DFT results

## B substitution for Si at the Si-terminated CoSi2(111) ∥ N-terminated wurtzite AlN(000-1) CSL interface, solute coverage 1 atom per 1.10 nm², 9:13 coincidence cell, 13.9° rotation, AlN strained 0.7% and 0.7%
DFT-r2SCAN results
remark: not checked against measurements; an idealized interface, with no sites tried inside the AlN; the conductor would break within itself first
ΔEFS of a substitutional solute, bulk CoSi2 site to CoSi2 fracture surface (negative if bound): -0.82 eV

## Ni substituting for Si at the coincidence interface of Si-terminated CoSi2(111) with β-Si3N4(0001), one solute atom per 0.49 nm², matched at 4:1 surface cells, rotated by 0°, Si3N4 strained by -1.2% and -1.2%
DFT-r2SCAN results
remark: not checked against measurements; an idealized interface, with no sites tried inside the Si3N4; depends on the coverage, as the cell is narrow; the fracture surfaces are metastable
ΔEFS of a substitutional solute, bulk CoSi2 site to CoSi2 fracture surface (negative if bound): -0.86 eV